First-principles data

With rev-vdW-DF2, we obtain for adsorbed SiH2Cl2 on bare Mo(110) (associative (non-dissociative) adsorption at 0.89 nm⁻²) (remark: the same calculation in r2SCAN+rVV10 missed its lab check; at best metastable, as a reacted form is lower in r2SCAN+rVV10) an E_ads (negative for stable adsorption) of -2.58 eV.
With unimolecular rate theory on CCSD(T)//PBE0-D3(BJ), we obtain for gaseous SiBr2Cl2 (p = 10 Pa, p(N2) = 100 Pa) (remark: the same calculation in ωB97M-V missed its lab check on main-group rates) a common logarithm of the upper bound to the total one-step unimolecular thermal decomposition rate in s⁻¹ at 100 °C of -35.6, a common logarithm of the upper bound to the total one-step unimolecular thermal decomposition rate in s⁻¹ at 200 °C of -24.8, a common logarithm of the upper bound to the total one-step unimolecular thermal decomposition rate in s⁻¹ at 300 °C of -18.0 and a common logarithm of the upper bound to the total one-step unimolecular thermal decomposition rate in s⁻¹ at 400 °C of -13.3.
Calculations on an O atom (bonded to 1 In and 2 Zn; 3.73 Å from the defect) at interstitial H (charge -1; as a hydroxyl; nearest metals Zn at 2.4 Å, Zn at 2.5 Å, In at 2.6 Å, In at 2.6 Å and In at 2.8 Å) in amorphous indium-zinc oxide (1:2 In:Zn) with LAK on r²SCAN geometries (remark: such values missed their lab check; a learned potential made the glass; it may ionize in a larger cell; metals trap two of the electrons, and in HSE06 such forms are almost never as stable as charge +1; includes a lasting rearrangement of the glass) yield a ¹⁷O C_Q of 3.48 MHz.
With HSE06 on r²SCAN geometries, we obtain for an H atom (of a hydroxyl; nearest O at 0.971 and 2.02 Å; its O has Ga at 1.92 Å (which has 5 O), Zn at 2.07 Å (5 O)) at interstitial H (charge -1; as a hydroxyl; nearest metals Ga at 2.4 Å, Zn at 2.5 Å, Zn at 2.5 Å, In at 2.6 Å and Ga at 2.8 Å) in amorphous mixed oxide of indium, gallium and zinc in the atomic proportions 1:2:1 (remark: such values missed their lab check, which had only other elements; a learned potential made the glass; metals trap two of the electrons, and in HSE06 such forms are almost never as stable as charge +1) a C_Q(²H) of 0.275 MHz and an electric field gradient asymmetry parameter of 0.08.